| Crystal | Method | Spacing [Å] |
|---|---|---|
| MgB-terminated MgB$_{2}$(10−14)/Ti(0001) interface | r2SCAN+rVV10 | 1.52 |
| CaO(110)/Cu(001) interface | r2SCAN+rVV10 | 2.27 |
| LaScO$_{3}$(001)/TiN(001) interface | r2SCAN+rVV10 | 2.07 |
| Na(110) on ZrO2(210) (polar orthorhombic hafnia structure) | r2SCAN+rVV10 | 1.56 |
| TiN(001)/Be(0001) interface | r2SCAN+rVV10 | 2.13 |
| Li$_{3}$PO$_{4}$(010)/Cd(0001) interface | r2SCAN+rVV10 | 2.98 |
| Ta(110) on HfO2(100) (polar orthorhombic hafnia structure) | r2SCAN+rVV10 | 1.39 |
| LaScO$_{3}$(100)/AgMg(110) interface | r2SCAN+rVV10 | 1.94 |
| diamond-type C(110)/Pt(111) interface | r2SCAN+rVV10 | 1.86 |
| PdCoO$_{2}$(01−12)/Sb(0001) interface | r2SCAN+rVV10 | 1.97 |
| Cu3Au(111) on ZnF2(110) (rutile structure) | r2SCAN+rVV10 | 1.91 |
| Cu(001) on TiO2-ended BaTiO3(001) (cubic perovskite structure) | r2SCAN+rVV10 | 2.02 |
| SnO2-terminated BaSnO$_{3}$(001)/In(101) interface | r2SCAN+rVV10 | 2.33 |
| Ag(111) on GaN(11−20) (wurtzite structure) | r2SCAN+rVV10 | 2.19 |
| LiGaO$_{2}$(010)/Pt$_{3}$Sn(111) interface | r2SCAN+rVV10 | 2.31 |
| Pd(001) on HfO2(−111) (baddeleyite structure) | r2SCAN+rVV10 | 1.62 |